DFT results

DFT-r2SCAN predicts that hcp Pd in P63/mmc (+2.25% shear strain between [1-100] and [0001]) has a N(E) within ~0.2 eV of E$_{F}$ of 2.207 states/eV per atom, a Fermi-surface average of v$_{F}$ of 2.362 10⁵ m/s, a strain energy of 0.702 meV per atom and a shear stress τ of 0.625 GPa.
TPSS gives HfPtSi$_{2}$ in Pmc2$_{1}$ ((010)-plane biaxial strain: -3.6%) a N(E) within ~0.2 eV of E$_{F}$ of 0.463 states/eV per atom.
vdW-DF gives ordered Sn$_{0.1}$Ge$_{0.7}$Si$_{0.2}$ in R3m ((0001)-plane biaxial strain: +0.75%) (remark: doubtful) a N(E) within ~0.2 eV of E$_{F}$ of 0.031 states/eV per atom.
DFT-PBEsol predicts that CdCO in I2$_{1}$2$_{1}$2$_{1}$ ((001)-plane biaxial strain: +2%) (remark: doubtful) has a N(E) within ~0.2 eV of E$_{F}$ of 0.071 states/eV per atom.
DFT (LDA) predicts that Sr$_{2}$BiNbO$_{6}$ in P4/mmm has a N(E) within ~0.2 eV of E$_{F}$ of 0.128 states/eV per atom.
DFT-PBEsol gives NiSe in P6$_{3}$/mmc (in the unit cell of NiS) a N(E) within ~0.2 eV of E$_{F}$ of 0.505 states/eV per atom, a Fermi-surface average of v$_{F}$ of 4.721 10⁵ m/s, a largest single-site spin moment (m$_{max}$) of 0.000 μB, a direction-averaged Drude plasma frequency of 5.587 eV, a free-carrier plasma energy in the ab plane of 4.803 eV and an ω$_{p}$ ∥ c of 6.892 eV.
DFT (LDA) predicts that Sn$_{2}$C$_{3}$Si$_{3}$ in Cm (uniaxially strained by +1.5% along [001]) has a N(E) within ~0.2 eV of E$_{F}$ of 0.156 states/eV per atom, a strain energy of 2.343 meV per atom and a uniaxial stress (tension positive) of 2.870 GPa.
DFT-r2SCAN predicts that ZrNbTi2Si4 in Pmm2 (at 5 GPa) has a N(E) within ~0.2 eV of E$_{F}$ of 0.498 states/eV per atom.
optB88-vdW predicts that Ag$_{3}$Au in Pm-3m (in the unit cell of Ag$_{3}$In) has a N(E) within ~0.2 eV of E$_{F}$ of 0.294 states/eV per atom.
DFT-PBE gives HfWO$_{4}$ in P4/mmm a N(E) within ~0.2 eV of E$_{F}$ of 0.775 states/eV per atom.
DFT (LDA) gives Ga4S3Te3 in Immm a N(E) within ~0.2 eV of E$_{F}$ of 0.395 states/eV per atom.
PW91 gives BaPdZnAs$_{2}$ in C2/m ((001)-plane biaxial strain: +1.6%) a N(E) within ~0.2 eV of E$_{F}$ of 0.477 states/eV per atom.
DFT-PBEsol gives KGaHg₂ in No. 216 (at the lattice parameters of KIn₂Ga) a N(E) within ~0.2 eV of E$_{F}$ of 0.435 states/eV per atom, a Fermi-surface average of v$_{F}$ of 8.678 10⁵ m/s, a stiffness matrix element C11 of 26.35 GPa, a stiffness matrix element C12 of 22.56 GPa and a stiffness matrix element C44 of -9.95 GPa.
DFT-PBE predicts that Hf$_{2}$NbNiSi$_{4}$ in Pm has a N(E) within ~0.2 eV of E$_{F}$ of 0.439 states/eV per atom.
DFT-r2SCAN gives NiCu$_{2}$Zn in P4/mmm ((001)-plane biaxial strain: +1%) a N(E) within ~0.2 eV of E$_{F}$ of 0.269 states/eV per atom, a Fermi-surface average of v$_{F}$ of 6.711 10⁵ m/s, a strain energy of 1.363 meV per atom and an avg. in-plane stress (+ = tension) of 1.839 GPa.
DFT (LDA) predicts that FeF$_{2}$ in P4$_{2}$/mnm (uniaxially strained by +1% along [110]) (remark: not the ground state) has a N(E) within ~0.2 eV of E$_{F}$ of 0.548 states/eV per atom, a spin polarisation in the vicinity of the Fermi level of -100 % and a largest single-site spin moment (m$_{max}$) of 3.794 μB. Experimentally, unstrained FeF2 (P42/mnm) has an ordered moment of 4 μB (for Fe, 23 K).
DFT-PBE gives LaAuSi in I4$_{1}$md a N(E) within ~0.2 eV of E$_{F}$ of 0.730 states/eV per atom.
DFT (LDA) predicts that rock-salt CoO (remark: not the ground state) has a N(E) within ~0.2 eV of E$_{F}$ of 1.895 states/eV per atom, a Fermi-surface average of v$_{F}$ of 1.347 10⁵ m/s, a spin polarisation in the vicinity of the Fermi level of -75.79 % and a largest single-site spin moment (m$_{max}$) of 2.441 μB. Experimentally, it has an ordered moment of 3.8 μB (rock salt, for Co).
DFT-PBE gives MnFePd$_{6}$ in P4/mmm (in the unit cell of MnFeNi$_{6}$) a N(E) within ~0.2 eV of E$_{F}$ of 0.640 states/eV per atom, a spin polarisation in the vicinity of the Fermi level of -4.66 % and a largest single-site spin moment (m$_{max}$) of 3.459 μB.
DFT-r2SCAN gives Cu3Au-type Pt$_{3}$Sn a N(E) within ~0.2 eV of E$_{F}$ of 0.275 states/eV per atom and a Fermi-surface average of v$_{F}$ of 3.128 10⁵ m/s.
LDA (VWN) predicts that PdPtNi$_{2}$ in Cmmm (in the unit cell of FePtNi$_{2}$) has a N(E) within ~0.2 eV of E$_{F}$ of 1.725 states/eV per atom, a Fermi-surface average of v$_{F}$ of 2.507 10⁵ m/s, a spin polarisation in the vicinity of the Fermi level of -39.57 % and a largest single-site spin moment (m$_{max}$) of 0.528 μB.
DFT-PBEsol predicts that hexagonal close-packed Ru ((10-10)-plane biaxial strain: -1.5%) has a N(E) within ~0.2 eV of E$_{F}$ of 0.761 states/eV per atom, a Fermi-surface average of v$_{F}$ of 6.765 10⁵ m/s, a strain energy of 15.05 meV per atom and an avg. in-plane stress (+ = tension) of -12.06 GPa.
revTPSS gives ordered Cd$_{0.5}$Hg$_{2.5}$Sb$_{2}$ in P-42m (remark: doubtful) a N(E) within ~0.2 eV of E$_{F}$ of 0.382 states/eV per atom.
revPBE+D3(BJ) predicts that Cu$_{3}$Al$_{5}$ in Pm ((001)-plane biaxial strain: -1.2%) has a N(E) within ~0.2 eV of E$_{F}$ of 0.293 states/eV per atom.
rSCAN predicts that Ba$_{2}$RuNbO$_{6}$ in P4/mmm has a N(E) within ~0.2 eV of E$_{F}$ of 0.198 states/eV per atom, a spin polarisation in the vicinity of the Fermi level of -71.16 % and a largest single-site spin moment (m$_{max}$) of 0.875 μB.
optB86b-vdW gives ordered Hf$_{0.25}$Ti$_{0.75}$N in R-3m (uniaxially strained by +2% along [0001]) a N(E) within ~0.2 eV of E$_{F}$ of 0.390 states/eV per atom.
WC predicts that C54 TiSi$_{2}$ in Fddd has a N(E) within ~0.2 eV of E$_{F}$ of 0.366 states/eV per atom.
DFT (LDA) predicts that a sheet of Hf3TaS3Se5 has a N(E) within ~0.2 eV of E$_{F}$ of 0.287 states/eV per atom.
DFT-PBE predicts that ordered Sn$_{0.1}$Si$_{0.4}$Ge$_{0.5}$ in R3m ((11-20)-plane biaxial strain: +1%) (remark: doubtful: the k-mesh, or the interpolation on it, may be too coarse) has a N(E) within ~0.2 eV of E$_{F}$ of 0.067 states/eV per atom.
TPSS predicts that SrAg2ZrSn2 in R3m (-1.6% biaxial strain in the (0001) plane) has a N(E) within ~0.2 eV of E$_{F}$ of 0.213 states/eV per atom.
DFT (LDA) predicts that ordered W$_{0.5}$Mo$_{1.5}$N in Imm2 ((100)-plane biaxial strain: +1.6%) has a N(E) within ~0.2 eV of E$_{F}$ of 0.541 states/eV per atom.
DFT (LDA) predicts that V$_{2}$SnPbH$_{2}$ in Pmm2 has a N(E) within ~0.2 eV of E$_{F}$ of 0.938 states/eV per atom and a largest single-site spin moment (m$_{max}$) of 0.010 μB.